[HISS] Li3Tl2Br5(0 1 0) slab in C2/m, film 4.2 angstroms in thickness: calculated minimum direct energy gap = 5.263 eV
[PBEsol] PtAg3 in Pm-3m, Ag-site Cu, 1/24 substitution: density of states within about 0.4 eV of the Fermi energy = 0.371 states/eV per atom
[HSE06] Fr5Br2I3(1 1 0) slab in C2/m, film 5.1 angstroms in thickness: calculated minimum direct energy gap = 4.172 eV
[r2SCAN] Rb2HgGeSe4 in I-4, Rb-site Sr (8-fold site), 1/8 substitution: substitution energy E_sub = -0.53 eV
[r2SCAN+D4] Cs2AgAuCl2Br4 in I4/mmm, Cl-site S, 1/8 substitution: substitution energy E_sub = 2.73 eV
[HSE06] HZO (HfZrO4) in Pmn2_1: calculated bandgap energy = 4.52 eV
[r2SCAN] AuAsTe(1 1 0) slab in P2_1/c, film 8.4 angstroms in thickness: electron affinity = 4.63 eV
[MACE-MPA-0 (machine-learned potential)] InGaSb2 in C222, neutral Ga vacancy (site 1 of 2), 36-atom cell, from the pure elements: formation enthalpy = 0.51 eV
[MS0] CsHg2GaSe4 in I222, (001) surface, 13.7 Å film (remark: doubtful: it includes the strain energy of another functional's geometry): surface energy γ = 0.11 J/m^2
[r2SCAN] NbRu5 in Cmmm: calculated bandgap energy = 0.00 eV
[r2SCAN] Ti6ZnBi in Pm-3, Bi-site Mg, 1/4 substitution: substitution energy E_sub = 1.51 eV
[LDA] PbSn5Se6 in C2/m (remark: doubtful: it includes the strain energy of another functional's geometry): formation energy from the elements = -0.44 eV per atom
[PBEsol] NbMo3(1 1 0) slab in Fm-3m, film 4.5 angstroms in thickness: calculated bandgap energy = 0.00 eV
[MVS] low-temperature chromium triiodide: magnetic moment = 0.75 μ_B/atom; vs measured: saturation moment per atom = 0.775 μB (BiI3 type)
[PBEsol] Pb6SSe4Te in P1, neutral Se vacancy defect (site 2 of 4), 36-atom supercell (remark: doubtful: it relaxed to a cell whose proportions differ from the given one's by over 8%): calculated electronic gap between occupied and empty levels = 0.123 eV
[PBEsol] Ir8Rh(1 0 0) slab in I4/mmm, film 4.1 angstroms in thickness: surface energy γ = 3.37 J/m^2
[PBEsol] Fe5Si in P-3m1, Si-site Sn, 1/6 substitution: net spin magnetisation per cell = 57.44 μ_B, largest atomic spin magnetic moment = 2.396 μ_B
[PBEsol] Ni6Sb in P4/mmm, Ni-site Cu (site 2 of 3), 1/24 substitution: substitution energy E_sub = -0.01 eV
[r2SCAN+D3(BJ)-ATM] Pd3Au13 in Amm2, neutral Au vacancy (site 3 of 7), 32-atom cell: density of states within about 0.4 eV of the Fermi energy = 0.303 states/eV per atom
[PBEsol] Si4Ge3Sn in Amm2, neutral Si vacancy defect (next to 2 Ge, 1 Si and 1 Sn), 32-atom supercell: calculated electronic gap between occupied and empty levels = 0.000 eV
[PET-MAD-S 1.6 (machine-learned potential)] Y2TeSe2 in C2/m: GH = 27.26 GPa, Young's modulus (Voigt–Reuss–Hill average) = 66.35 GPa, maximum phonon frequency at Γ (simulation cell) = 210.8 cm^-1, Hill-averaged Poisson ratio = 0.217, polycrystalline longitudinal sound velocity = 3.897 km/s, transverse elastic wave velocity in the polycrystal = 2.343 km/s
[PBEsol] Sr2YAgSe4 in P2/m, neutral Y vacancy, 32-atom cell (remark: doubtful): net spin magnetisation per cell = 1.079 μ_B
[SOGGA] La4Pd4ZnSn3 in Pm (remark: doubtful: it includes the strain energy of another functional's geometry): LaPdZn–LaPdSn mixing energy (Pnma endmembers as reference) = 11.78 meV atom⁻¹
[r2SCAN+SOC] Sc2HfB6 in P6/mmm, neutral C interstitial, 27-atom supercell: density of states within about 0.4 eV of the Fermi energy = 0.200 states/eV per atom
[HSE06] CaFeGaO4 in Cmcm, neutral O vacancy defect (4-fold site), 28-atom supercell: calculated widest band gap in the vicinity of the Fermi level = 1.225 eV, calculated electronic gap between occupied and empty levels = 0.938 eV, net spin magnetisation per cell = 2 μ_B, largest atomic spin magnetic moment = 4.008 μ_B
[mBEEF] Y5Se5S2 in C2/m: density of states within about 0.4 eV of the Fermi energy = 0.171 states/eV per atom
[HSE06] BaRhO6I(11-20) slab in P312, film 7.9 angstroms in thickness: calculated bandgap energy = 2.27 eV
[HSE06] ZrFeSb(11-20) slab in P6_3mc, film 4.3 angstroms in thickness: density of states within about 0.2 eV of the Fermi energy = 0.393 states/eV per atom, degree of spin polarisation around EF = -25.04 %, largest atomic spin magnetic moment = 2.999 μ_B
[HSE06] NbPtSi in Pnma, Pt-site Ag, 1/8 substitution (remark: doubtful: it includes the strain energy of another functional's geometry): substitution energy E_sub = 2.49 eV
[r2SCAN] IrRhZn4Si2, (11-20)-oriented film, with a thickness of about 8 Å: vacuum work function = 4.89 eV
[mBEEF] strontium iodide (SrI2) in R-3m: calculated minimum direct energy gap = 5.160 eV
[HSE06] PdNi4Cu4 in I4/mmm: calculated bandgap energy = 0.00 eV